First-principles data

Within r2SCAN, TaRhPt (space group No. 44) is found to have an average volume per atom of 15.4 A^3/atom. Sc3Ga4Al2 (space group C2/m) was studied in r2SCAN, where its average volume per atom equals 17.7 A^3/atom. CaMgS2 (space group No. 63) was studied in r2SCAN, where its average volume per atom equals 22.3 A^3/atom. Zr6CoGa2 (space group P-62m) was studied in r2SCAN, where its average volume per atom equals 19.8 A^3/atom. Within r2SCAN+U, CuMn(PO4)2 (space group P1) is found to have an average volume per atom of 11.4 A^3/atom. Sr5In2Ge (space group No. 140) was studied in r2SCAN, where its average volume per atom equals 37.1 A^3/atom. Within r2SCAN+rVV10, YBi2 (space group Pnma) is found to have an average volume per atom of 29.9 A^3/atom. Ba3TeSe2 (space group P-3m1) was studied in r2SCAN+rVV10, where its average volume per atom equals 38.3 A^3/atom. Within r2SCAN, Zr3Pd4P4 (space group No. 71) is found to have an average volume per atom of 16.0 A^3/atom. Within r2SCAN, Cs2HgCdF6 (space group No. 225) is found to have an average volume per atom of 18.6 A^3/atom. Ti4GeAs7 (space group Pm) was studied in r2SCAN, where its average volume per atom equals 16.8 A^3/atom. CuNi5S8 (space group No. 216) was studied in r2SCAN, where its average volume per atom equals 15.2 A^3/atom.